When aqueous-phase Si(OH)2F-CH3 (reactant state, dash marks the bond to be attacked) is calculated with B3LYP-D4/C-PCM, the Si-C distance (bond to the leaving group) is 1.829 Å. When gaseous SiMe3(dmp) (dmp: 3-dimethylaminopropyl) is calculated with PBE0-D3(BJ), the Si-C distance (centre to ligand) is 1.877 Å, the Si-N distance (centre to ligand) is 4.739 Å, the intrinsic atomic orbital charge on the central Si is 1.19 e and the Bader charge on the central Si is 2.84 e. When the intermediate in the aqueous cleavage of the Si-C bond of SiF3-CH3 (a cluster model of a low-k organosilicate) by HF (2 further explicit waters, etchant at 1 mol/L, associative path; at this point: adduct) is calculated with B3LYP-D4/C-PCM, the Si-C distance (bond to the leaving group) is 1.856 Å. When the product complex of the gas-phase reaction RuCp2 + SiCl(OSiH3)3 → RuCpCl + Si(OSiH3)3(cyclo[CHCHCHCHCH]) (singlet; second reactant: a molecular model of a chloride; surface modeled: silica) is calculated with ωB97X-D3(BJ), the Si-C distance (bond that the reaction forms) is 1.87 Å and the Si-C Mayer bond order (bond that the reaction forms) is 0.99. When gaseous SiPh⁺ (singlet, cation of: phenylsilicon) is calculated with ωB97X-D3(BJ), the Si-C distance (center to ligand) is 1.764 Å. When the transition state of the gas-phase ligand exchange Mo(CH2CHCH2)Cp(CO)2 + Si2H6 → MoHCp(CO)2 + CH2CHCH2SiH2SiH3 (on the S = 0 spin surface) is calculated with ωB97X-D3(BJ), the Si-C distance (forming bond) is 2.08 Å and the Si-C Mayer bond order (forming bond) is 0.72. When the gas-phase Al(CH3)2Cl + SiH2Cl2 ligand-exchange product complex before dissociation into AlH(CH3)Cl and SiHCl2CH3 (singlet state) is calculated with ωB97X-D3(BJ), the Si-C distance (bond that the reaction forms) is 1.84 Å and the Si-C Mayer bond order (bond that the reaction forms) is 1.18. When the transition state of the gas-phase reaction RuO4 + Si(CH3)(OSiH3)3 → RuO3(OSi(OSiH3)3)(CH3) (singlet path; second reactant: a molecular model of a methyl; surface modeled: a low-k organosilicate) is calculated with ωB97X-D3(BJ) (remark: spin-contaminated), the Si-C distance (breaking bond) is 2.12 Å, the Si-C Mayer bond order (breaking bond) is 0.51, the Ru-C distance (forming bond) is 2.38 Å, the Ru-C Mayer bond order (forming bond) is 0.60, the Si-O distance (forming bond) is 1.81 Å and the Si-O Mayer bond order (forming bond) is 0.71. We ran B3LYP-D4/C-PCM on the first transition state in the aqueous cleavage of the Si-C bond of Si(CH2SiH3)(OH)2-CH2SiH3 (a cluster model of SiC or SiCO) by F⁻ (3 further explicit waters, etchant at 1 mol/L, associative path; at this point: Si-F forms) and found that its Si-C distance (bond to the leaving group) is 1.876 Å, its magnitude of the imaginary frequency is 114 cm-1, its Si-F distance (forming bond) is 2.160 Å and its angle between the forming bond and the bond to the leaving group is 85 degrees. When the second transition state in the aqueous cleavage of the Si-C bond of SiF3-CH3 (a cluster model of a low-k organosilicate) by acid hydrolysis with H3O⁺ (6 further explicit waters, etchant at 1 mol/L, associative path; at this point: Si-C breaks and H transfer) is calculated with B3LYP-D4/C-PCM, the Si-C distance (bond to the leaving group) is 2.042 Å and the magnitude of the imaginary frequency is 1130 cm-1. When the gas-phase ligand exchange Si(CH3)3(N(CH3)2) + Zn(C2H5)2 → Si(CH2CH3)(CH3)3 + Zn(N(CH3)2)(C2H5) is calculated with ωB97X-D3(BJ), the Si-C distance (new bond in the first product) is 1.88 Å, the Si-C Mayer bond order (new bond in the first product) is 1.07, the Hirshfeld charge on the Si in the first product is 0.38 e, the Zn-N distance (new bond in the second product) is 1.82 Å, the Zn-N Mayer bond order (new bond in the second product) is 0.98 and the Hirshfeld charge on the Zn in the second product is 0.50 e. We ran ωB97X-D3(BJ) on the gas-phase formation of SiHI2CH2CH3 and AlH(C2H5)2 from SiH2I2 and Al(C2H5)3 via ligand exchange and found that its Si-C distance (new bond in the first product) is 1.86 Å, its Si-C Mayer bond order (new bond in the first product) is 1.11, its Hirshfeld charge on the Si in the first product is 0.27 e, its Al-H distance (new bond in the second product) is 1.60 Å, its Al-H Mayer bond order (new bond in the second product) is 0.95 and its Hirshfeld charge on the Al in the second product is 0.54 e.